DFT results

At the PBEsol on HSE06 geometries level, interstitial O (charge -2; 3.1 Å into the amorphous SiO2 from the SiO2/HfO2 interface nearest the channel's upper face; nearest its centre are O at 0.0 Å, Si at 1.6 Å and Si at 1.6 Å) in a stack of HfO2/SiO2 on Si(001) (remark: atoms' shifts narrowly missed their lab check; one small model of the interface; includes a wider rearrangement of the stack; atoms move off their sites) shows an initial-state Si 2p BE shift due to the defect for the atom with the lower of 2 distinct values 1.6 Å from its center of -0.61 eV, a defect-induced initial-state Si 2p binding-energy shift for one atom 1.6 Å from the defect center (higher-valued of 2 site types at that distance) of -0.22 eV, an initial-state O 1s BE shift due to the defect for the atom with the lower of 2 distinct values 2.5 Å from its center of -0.51 eV, a defect-induced initial-state O 1s binding-energy shift for one atom 2.5 Å from the defect center (higher-valued of 2 site types at that distance) of -0.13 eV, an initial-state O 1s binding energy shift due to the defect, for a single atom 2.6 Å from the defect centre of -0.74 eV and an initial-state O 1s BE shift due to the defect for the atom with the lower of 2 distinct values 2.7 Å from its center of -1.20 eV.
At the r²SCAN ΔSCF on r²SCAN+rVV10 geometries level, a C atom (bonded to H, 2 C and Co; one of 5 alike) of intact adsorbed CoCp(CO)2 on bare, unpassivated (10-10) GaN (adsorbate coverage of 1.01 per nm²) (remark: not checked against measurements) shows a core-level C 1s binding-energy shift (relative to C bonded to H, 2 C and Co in gaseous CoCp(CO)2) of -0.77 eV, an initial-state part of the C 1s shift (relative to C bonded to H, 2 C and Co in gaseous CoCp(CO)2) of 0.65 eV and a final-state (screening) part of the C 1s shift (relative to C bonded to H, 2 C and Co in gaseous CoCp(CO)2) of -1.42 eV.